| Formula | System | Functional | Remark | Result |
|---|---|---|---|---|
| bare TiN(100) | reaction [C4H7O]* + Ru(PhEt)(Et-chd) → [C4H7O]Ru(PhEt)* + Et-chd (Ru(PhEt)(Et-chd) = (1-ethyl-1,4-cyclohexadiene)(ethylbenzene)ruthenium) at a full inhibitor layer of butanal (bound by butanal → C4H7O* + ½ H2; 5.6 per nm²), 1.78 nm² cell, gas at 10 Pa | transition-state theory on r²SCAN+rVV10 | not checked against measurements; from a constrained structure, not a true saddle; with estimated vibrations | log10 of the reaction probability per collision (250 °C) -49.0 |
| bare Mo(110) surface | reaction MoOCl4 → MoOCl3* + Cl* at a full inhibitor layer of trimethoxy(propyl)silane (bound by Si(nPr)(OMe)3 → SiC5H13O2* + CH2O* + ½ H2; 2.0 per nm²), less one molecule per cell,, supercell area 1.54 nm², p_gas = 10 Pa | transition-state theory on optB88-vdW//r²SCAN+rVV10 | not checked against measurements; an upper limit; with estimated vibrations | log10 of the reaction probability per collision (400 °C) 0.0 |